LDA gives the (100) facet of K2HOBr (P21/m) (19.0 Å film) an ionisation energy of 4.75 eV. r²SCAN gives the (001) facet of K2SCl6 (C2/m) (11.1 Å film) an ionisation energy of 6.60 eV. LDA gives the (11-20) facet of MgPbSnSe3 (P3m1) (4.1 Å film) an ionisation energy of 5.30 eV. PBEsol predicts that the (100) facet of Zn3SSeTe (Imm2) (4.0 Å film) has an ionisation energy of 5.21 eV. HSE12+SOC predicts that the (100) facet of Rb2MgClBr3 (Immm) (7.5 Å film) has an ionisation energy of 6.41 eV. r²SCAN gives a 2D slab of HfTiS2Se2 (P2/m) (2 layers) an ionisation energy of 5.78 eV. HSE06 gives the (11-20) facet of CuAlF6 (R-3) (4.8 Å film) an ionisation energy of 11.49 eV. r²SCAN predicts that the (001) facet of MoSi2O6 (C2/c) (4.9 Å film) has an ionisation energy of 4.68 eV. HSE12s+SOC gives the (11-20) surface of CaAl2Si2-type BaMg2As2 (P-3m1) (8.9 Å film) an ionisation energy of 4.35 eV. HISS+SOC gives the (100) facet of YPdAs (Pnma) (10.4 Å film) an ionisation energy of 2.44 eV. r²SCAN predicts that the (10-10) facet of LiInSe2 (lithium indium selenide) (R-3m) (5.6 Å film) has an ionisation energy of 4.99 eV. HISS+SOC predicts that the (110) facet of chalcopyrite cadmium silicon phosphide (10.0 Å film) has an ionisation energy of 6.16 eV. r2SCAN+rVV10 gives the (010) surface of Pb4O2SBr2 (C2/m) (6.1 Å film) an ionisation energy of 5.17 eV. PBEsol predicts that the neutral C vacancy (V_{C}) (site 2 of 2) in a sheet of ZnB2C8N8 (zinc tetracyanoborate) (19-atom cell) (remark: doubtful) has an ionisation energy of 8.41 eV. r2SCAN+D3(BJ) gives a sheet of YInI6 (C2) (3 layers) an ionisation energy of 6.66 eV. PBEsol gives the (100) facet of GaAlAsSb (Pmm2) (18.8 Å film) an ionisation energy of 4.69 eV. HSE06 gives the (11-20) facet of KCaSbI6 (P312) (3.9 Å film) an ionisation energy of 6.52 eV. r²SCAN predicts that the (100) facet of ScGeTaO6 (P42nm) (9.3 Å film) has an ionisation energy of 8.08 eV. rev-vdW-DF2 predicts that a 2D slab of GeSb2Se4 (R3m) (1 layer) (remark: doubtful) has an ionisation energy of 5.83 eV. HSE06 predicts that the (11-20) facet of Ga4AlP3As2 (R3m) (7.8 Å film) has an ionisation energy of 5.74 eV. vdW-DF-cx predicts that the (110) facet of Rb4KI5 (I4/mmm) (14.5 Å film) has an ionisation energy of 5.67 eV. LDA gives a 2D slab of AsP an ionisation energy of 5.81 eV. PBEsol predicts that the (010) facet of KLiO (Cmce) (9.5 Å film) has an ionisation energy of 3.87 eV. vdW-DF3-opt1 predicts that the (001) facet of BaCu2S2 (Pnma) (20.4 Å film) has an ionisation energy of 3.06 eV.